Within BEEF-vdW + harmonic transition-state theory on rescaled rev-vdW-DF2 geometries and vibrations, F diffusion into the W(100) surface (1.2 F atoms/nm², from the lowest-energy site within 2.15 Å below the surface to the lowest-energy site at a depth of 2.15–4.3 Å) (remark: not checked against measurements) is found to have a log10 of the rate constant in s⁻¹ (200 °C) of 3.4, a log10 of the rate constant in s⁻¹ (300 °C) of 4.8 and a log10 of the rate constant in s⁻¹ (400 °C) of 5.9.
An O atom (bonded to 2 In and 2 Zn at 1.97 to 2.18 Å) in amorphous In-Zn oxide (In:Zn = 2:1) (defect-free, quenched sample 8) was studied in HSE06 on r²SCAN geometries (remark: such values missed their lab check; a learned potential made the glass), where its quadrupole coupling C_Q of ¹⁷O equals 1.70 MHz.
Within HSE06 on r²SCAN geometries, an O atom (bonded to 3 In; 3.91 Å from the defect) at an O vacancy holding one H (charge -1; as H on metal; the missing O was bonded to 2 In and 2 Zn; nearest metals Zn at 1.7 Å, In at 2.2 Å, Zn at 2.3 Å, In at 2.6 Å and Zn at 3.7 Å) in amorphous multicomponent oxide with In, Ga and Zn cations in a mole ratio of 3:1:1 (remark: such values missed their lab check; a learned potential made the glass; it may ionize in a larger cell; metals trap two of the electrons, and in HSE06 such forms are almost never as stable as charge +1) is found to have a quadrupole coupling C_Q of ¹⁷O of 4.48 MHz.
Within r²SCAN, polar orthorhombic (Pca21) Hf0.75Zr0.25O2 with Gd on 12.5% of the cation sites and compensating vacancies on 3.12% of the O sites (no applied stress, Hf21Zr7Gd4O62 quasirandom supercell (one configuration), homogeneous reversal via polar-spacer layer interchange) (remark: the same calculation in r2SCAN+rVV10 missed its lab check; real films switch at far lower fields) is found to have an intrinsic coercive field from the path's steepest slope (forward) of 9.2 MV/cm and an intrinsic coercive field from the path's steepest slope (backward) of 1.6 MV/cm.
Within LAK on r²SCAN geometries, an In atom (with a share of the trapped electrons; neighbours O at 2.06, 2.21 and 2.33 Å; nearest metal Ga at 2.70 Å; 2.45 Å from the defect) at interstitial H (charge -1; as a hydroxyl; nearest metals Zn at 2.3 Å, Zn at 2.4 Å, In at 2.4 Å, Zn at 2.5 Å and Ga at 3.3 Å) in amorphous multicomponent oxide with In, Ga and Zn cations in a mole ratio of 2:1:2 (remark: such values missed their lab check, which had only other elements; a learned potential made the glass; it may ionize in a larger cell; metals trap two of the electrons, and in HSE06 such forms are almost never as stable as charge +1) is found to have a quadrupole coupling C_Q of ¹¹⁵In of -392 MHz and a field-gradient asymmetry η of 0.43.
Vacancy-mediated Re diffusion in MoSi2 (molybdenum disilicide) (space group I4/mmm, no. 139) (on the Mo sublattice, in a pair with one Mo vacancy) was studied in RPBE on r²SCAN geometries (remark: not checked against measurements; a structure wasn't relaxed in its final electronic state; an upper bound; activation energies built on it missed their lab check), where its migration barrier (within the (001) plane) equals 5.99 eV, its upper bound on the migration barrier (in all three dimensions) equals 8.56 eV and its top of the highest hop in which the guest moves (above the lowest guest-vacancy pair) equals 5.99 eV.
Within harmonic transition-state theory on r²SCAN+rVV10//rev-vdW-DF2, the reaction CH3CH2I* → CH2CH2I* + H* on Ru(0001) precovered with 1.3 hfac per nm² (1.59 nm² cell, hfac: hexafluoroacetylacetonate) (remark: the same calculation in rev-vdW-DF2 missed its lab check on clean surfaces' barriers; any barrier to entering the layer is left out; may be too fast, as any rise to the separated fragments isn't counted; a reactant or product has no intact minimum; further bonds break past the saddle) is found to have a log10 of the reaction probability per collision from the gas (300 °C, if the layer doesn't block it) of 0.0.
Randomly placed Zr atoms on Rh sites in Rh (space group Fm-3m) (5.8 per 100 lattice sites) was studied in GGA-PBEsol, where its density equals 12.3 g/cm³ and its volume change from the perfect crystal with as many sites (uncertain by 0.5 points or more) equals 2.6 %.
γ-InSe (R3m) with Cd on 2% of the In sites (3.4×10²⁰ cm⁻³) (bulk layered crystal, periodic array of neutral dopants, site beside 3 Se and 1 In (in its layer's upper half, along z), at the undoped r2SCAN+rVV10 lattice, site symmetry 3m) was studied in r²SCAN on r²SCAN+rVV10 geometries (remark: not checked against measurements; another form is close in energy, and other methods may prefer it), where its change from spin-orbit coupling in the Fermi level's depth in the band (undoped host with as many holes in rigid bands) equals 0.012 eV.
Substitutional W on the Hf site in ferroelectric orthorhombic hafnia (charge 0, spin 1, about C1 symmetry, nucleus: O with 1 W at 2.09 Å and 3 Hf at 2.13 to 2.25 Å, 2.09 Å from the atom with the most spin) was studied in r²SCAN on HSE06 geometries (remark: the electron may be partly the host's own; in a test radical the isotropic part was over 25% off the all-electron value), where its isotropic ¹⁷O hyperfine coupling a equals -2.33 MHz and its axial ¹⁷O hyperfine coupling b (A∥ = a + 2b) equals 2.31 MHz.
The reaction O-AlMeCl* + H2O2 → O-AlCl(OMe)* + H2O (oxidant's insertion; following O-H* + AlMe2Cl → O-AlMeCl* + CH4; the grafted Al is bonded to one O and one OH of the surface) on α-cristobalite SiO2(101) surface with 4.9 single silanol groups/nm² (1.63 nm² supercell) was studied in transition-state theory on RPBE//r²SCAN+rVV10 (remark: not checked against measurements; a higher saddle may lie on the way), where its log10 of the rate of crossing the barrier in s⁻¹ (from the gas at 1 Torr, per free site, 100 °C) equals -9.6, its log10 of the rate of crossing the barrier in s⁻¹ (from the gas at 1 Torr, per free site, 200 °C) equals -7.3, its log10 of the rate of crossing the barrier in s⁻¹ (from the gas at 1 Torr, per free site, 300 °C) equals -5.8, its log10 of the rate of crossing the barrier in s⁻¹ (from the gas at 1 Torr, per free site, 400 °C) equals -4.7, its log10 of the rate constant of crossing the barrier in s⁻¹ (from the adsorbed state, 100 °C) equals -2.6 and its log10 of the rate constant of crossing the barrier in s⁻¹ (from the adsorbed state, 200 °C) equals 0.7.
An In atom (neighbours O at 2.14, 2.20, 2.20, 2.34 and 2.41 Å; H at 1.79 Å; nearest metal In at 3.18 Å; 1.79 Å from the defect) at an O vacancy holding two H (charge 0; as two H on metals; the missing O was bonded to 3 In; nearest metals In at 2.2 Å, In at 2.3 Å, In at 2.4 Å, In at 3.2 Å and In at 3.2 Å) in amorphous-phase In2O3 was studied in r²SCAN (remark: such values missed their lab check, which had only other elements; a learned potential made the glass), where its quadrupole coupling C_Q of ¹¹⁵In equals -360 MHz and its field-gradient asymmetry η equals 0.86.